DFT results

formula, space group, case, functional, remark, B_0 [GPa], experimental value
CsErO2, "R-3m, #166", -, MACE-MPA-0 (machine-learned potential), -, 80, -
LaRuSi2, "Cmcm, #63", -, SevenNet-l3i5 (machine-learned potential), -, 101, -
Nb2WMo, "Fm-3m, #225", -, DFT-r2SCAN, -, 235, -
Cu2Zn2SSe3, "Cmmm, #65", -, PET-MAD-S 1.6 (machine-learned potential), -, 90, -
Ta2Zn3Al3, Pmmm, -, PET-OMat-S (machine-learned potential), -, 127, -
Pd3Ir, "P63/mmc, #194", -, PET-OMat-S (machine-learned potential), -, 202, -
WCu3, "Immm, #71", -, DFT-PBEsol, -, 217, -
LiCoC2O6, R-3, -, DFT-HSE06, -, 90, -
TaRuFeIn, F-43m, -, DFT-r2SCAN, -, 228, -
Hg2Mg5S7, "I-4m2, #119", -, DFT-r2SCAN, -, 59, -
hafnium dioxide, "Fm-3m, #225", same cell size and shape as NpO2, rVV10+U, -, 80, "unstrained HfO2 (PbCl2 type, Pnma): bulk modulus = 340 GPa"
WCo7, "Fm-3m, #225", -, DFT (LDA), -, 274, -
Ni2Se3, "R-3m, #166", -, rVV10, -, 69, -
LuCu6N8, Fm-3m, on the lattice of LuCu6O8, DFT-PBEsol, -, 130, -
RbZnBi, "P4/nmm, #129", -, DFT-PBEsol, -, 19, -
RbUF6, R-3, -, LDA+U, doubtful, 24, -